First-principles data

* adsorbate-free Mo(110), O atom (bonded to C, and to 2 Mo of the surface; one of 2 alike) of intact adsorbed Cr(CO)6, coverage 0.89 per nm²: r²SCAN on r²SCAN+rVV10 geometries Bader effective charge of oxygen in the ground state -1.16 e, net Bader charge of the core-ionized oxygen atom, core-hole charge included -0.77 e, extra electrons in the adsorbate's Bader volumes with the core hole relative to the ground state (overestimate of charge transfer) 0.80
* MoC in P-6m2, cleavage on the (0001) plane, WC-type structure, cut between atomic planes 1.41 Å apart, with Mo outermost on one side and C on the other: DFT-r2SCAN energy per unit area to pull the two half-crystals rigidly apart by 0.15 Å 0.384 J m⁻², energy per unit area to pull the two half-crystals rigidly apart by 0.3 Å 1.322 J m⁻², energy per unit area to pull the two half-crystals rigidly apart by 0.45 Å 2.539 J m⁻², energy per unit area to pull the two half-crystals rigidly apart by 0.56 Å 3.503 J m⁻², energy per unit area to pull the two half-crystals rigidly apart by 0.6 Å 3.855 J m⁻², energy per unit area to pull the two half-crystals rigidly apart by 0.8 Å 5.551 J m⁻²
* Ti-substituted InGaZnO4 (R3m, 25% of the Zn sublattice, 3.1×10²¹ cm⁻³), crystal with Ga and Zn in separate layers, periodic array of neutral dopants, at the undoped r2SCAN lattice, site symmetry m, no spin-orbit coupling: HSE06 on r²SCAN geometries (remark: this method missed its lab check; another form is close in energy, and other methods may prefer it) optical m* for n-type carriers 0.614 m₀, intraband plasma frequency 2.62 eV
* gallium zinc oxide (amorphous, 2 Ga per 1 Zn), metal with a share of the trapped electrons at interstitial H (charge -1; with two electrons trapped on metals): HSE06 ΔSCF on r²SCAN geometries (remark: not checked against measurements; a learned potential made the glass; some sites may ionize in a larger cell; some sites aren't minima in HSE06; most sites include a lasting rearrangement of the glass) 1σ scatter in ΔE_B(Zn 2p) over 21 sites where the atom is Zn 0.34 eV
* (111) face of silicon with one OH grafted onto each outermost silicon atom, band of the Si-O stretch of OH bonded to Si (one mode per cell), 1.2 nm² cell: r²SCAN+rVV10 (remark: an idealized termination) average length of the stretching bonds 1.672 angstrom, Cartesian spring constant between the bonded atoms along the internuclear axis 22.8 eV/Å²
* monoclinic hafnium oxide in P21/c, #14, Li-N pair (Li_i–N_O), charge -1, spin 1/2, on the O site with 4 Hf at a mean 2.20 Å, about C1 symmetry, nucleus: Hf with 6 O at 2.07 to 2.30 Å, 1 N at 2.16 Å and 1 Li at 2.68 Å, 3.34 Å from the atom with the most spin: DD-PBE0 on HSE06 geometries (remark: hardly checked against measurements for such a metal; this charge is never the stable one; the orbital term is left out, and may be large; the isotropic part lacks core polarization) isotropic hyperfine coupling constant of ¹⁷⁷Hf -9.32 MHz, ¹⁷⁷Hf anisotropic hyperfine parameter b (A∥ = a + 2b) 4.87 MHz
* clean c-TaN(100) with a distorted structure, N atom (bonded to C and N, and to Ta of the surface) of intact adsorbed benzotriazole, coverage 0.65 per nm²: RPBE ΔSCF on r²SCAN+rVV10 geometries (remark: its lab check passed, but had no case like this; the thin slab distorts; the surface is metastable, as it has a lower form; the slab is probably too thin, so it may be 0.4 eV off) N 1s core-level binding energy (CLBE, Fermi-level reference, aligned to one measured peak) 398.80 eV, N 1s BE shift from the substrate signal 0.35 eV
* a-InGaZnO (In:Ga:Zn = 2:1:3), Zn atom (bonded to 4 O; 3.33 Å from the defect) at an O vacancy (charge 0; the missing O was bonded to 1 In and 2 Zn; nearest metals Zn at 1.2 Å, In at 1.8 Å, Zn at 2.5 Å, Zn at 3.3 Å and Zn at 3.3 Å): DFT-r2SCAN (remark: such values missed their lab check; a learned potential made the glass) C_Q(⁶⁷Zn) -27.8 MHz, asymmetry η_Q of the quadrupole coupling tensor 0.42
* indium gallium oxide (amorphous, 3 In per 1 Ga), O atom (bonded to 3 In; 3.12 Å from the defect) at an O vacancy holding one H (charge -1; as H on metal; the missing O was bonded to 4 In; nearest metals In at 2.0 Å, In at 2.3 Å, In at 2.3 Å, In at 2.3 Å and In at 3.6 Å): HSE06 on r²SCAN geometries (remark: such values missed their lab check; a learned potential made the glass; it may ionize in a larger cell; metals trap two of the electrons, and in HSE06 such forms are almost never as stable as charge +1) oxygen-17 quadrupolar coupling C_Q 4.75 MHz
* diamond:Tl (Fd-3m host, 1.56% Tl occupancy of the C sites, 2.8×10²¹ dopants per cm³), periodic array of neutral dopants, at the undoped r2SCAN lattice, no spin-orbit coupling: HSE06 on r²SCAN geometries (remark: not checked against measurements) conduction-band shift ΔE_c relative to the undoped crystal, aligned at the host cores 0.034 eV, CBM spectral weight 88 %, thallium character of the conduction band edge 3.4 %, minority-minus-majority spin splitting of the conduction band minimum (CBM) 0.017 eV
* β-gallium oxide in C2/m, #12, vacancy-N pair (V_Ga–N_O), on the Ga site with 4 O neighbours at a mean 1.84 Å and the O site with 3 Ga neighbours at a mean 1.87 Å, net spin 1 μB at charge -1 and 0 μB at charge -2, in a metastable form at charge -2: DD-r²SCAN (remark: one charge is never the lowest (negative U)) E(-/2-) - E_VBM 4.70 eV, E_CBM - E(-/2-) 0.84 eV
* indium on the arsenic site near the HfO2/indium-terminated InAs(001) interface, 1.1 Å into the InAs from interface 2, the lower cation-terminated (001) face of InAs against HfO2, at a site bonded to 4 In: DFT-HSE06 (remark: one site in one model; one charge is only metastable; includes a wider rearrangement of the stack; not converged with the cell's size; this method missed its lab check; includes rebonding) ε_vert(+3→+4) − E_VBM(InAs) -0.37 eV, lattice relaxation energy following the vertical +3 → +4 transition 1.20 eV, mass-weighted distortion ΔQ (+4/+3) 10.8 amu^½ Å
* SiH3CH3 adsorbed on Ni/Si-terminated NiSi(111) precovered with 2.6 Si per nm², 1.16 nm² cell: rev-vdW-DF2 d(C–H) in the adsorbate 1.10 angstrom, d(C–Si) in the adsorbate 1.88 angstrom, maximum Si–H bond distance in the adsorbate 1.50 angstrom
* elementary step CH3CH2OH(ad) → CH3CH2O(ad) + H(ad) on acac-modified Ru(0001) (ligand density 2.5 nm⁻²), 1.59 nm² cell, acac: acetylacetonate: harmonic transition-state theory on RPBE//rev-vdW-DF2 (remark: the barrier may be too high, as the path starts above the reactants' lowest state; the reactant is unbound in this method, so this means little) base-10 logarithm of the forward reaction rate constant in s⁻¹ at 200 °C 8.5, base-10 logarithm of the forward reaction rate constant in s⁻¹ at 300 °C 9.4, base-10 logarithm of the forward reaction rate constant in s⁻¹ at 400 °C 10.0
* indium zinc oxide (amorphous, 2 In per 1 Zn), Zn atom (bonded to 5 O; 3.39 Å from the defect) at an O vacancy holding one H (charge +1; as H on metal; the missing O was bonded to 3 In; nearest metals In at 2.0 Å, In at 2.3 Å, In at 2.4 Å, In at 3.1 Å and In at 3.2 Å): DFT-r2SCAN (remark: such values missed their lab check; a learned potential made the glass; the structure isn't a minimum in HSE06) C_Q(⁶⁷Zn) 21.3 MHz, asymmetry η_Q of the quadrupole coupling tensor 0.68
* amorphous Si3N4 surface terminated with 4.3 NH2 and 4.3 NH per nm², etch step (*N)2(*NH)Si(NH2) + HF(g) + H2O(g) → (*N)(*NH)SiF(NH2) + *NH + H2O(g) (HF breaking the Si-N back bond (to *N), with H2O as the proton's relay), at the Si that starts bonded to N at 1.71, N at 1.71, N at 1.81 and N at 1.85 Å, whose 1.81 Å bond breaks, 1.16 nm² cell: HSE06-D3(BJ)//r²SCAN+rVV10 (remark: its edge-sharing tetrahedra may be unusually reactive; one patch of a glass that a learned potential made; one site of one small amorphous model; the surface is metastable, as it has a lower form) computed thin-slab band gap including surface states after the reaction step and removal of any gaseous product 4.36 eV, vacuum-aligned highest occupied level of the product slab, free of gaseous products -5.30 eV, slab LUMO energy vs. vacuum after reaction, with any gas-phase product removed -0.94 eV